Computed values

YAgZn$_{2}$ [Fm-3m, no. 225] was studied in GGA-PBEsol, where its lowest zone-center optical phonon frequency (negative if imaginary) equals 108.5 cm⁻¹.

Within DFT-LDA, TaTiCN [R3m, no. 160] is found to have a D(E) averaged from about 0.2 eV below to about 0.2 eV above E$_{F}$ of 0.339 states/eV per atom and a mean Fermi velocity ⟨v$_{F}$⟩ of 6.518 10⁵ m/s.

HfTi$_{2}$S$_{2}$Se$_{4}$ [P3m1, no. 156] (keeping the HfSn$_{2}$S$_{2}$Se$_{4}$ lattice) was studied in HSE06 hybrid DFT, where its calculated band gap E$_{g}$ equals 0.7 eV.

Within DD-RSH-CAM, SrCdO2 [No. 62] (lattice fixed to that of SrZnO2) is found to have a calculated band gap E$_{g}$ of 3.3 eV.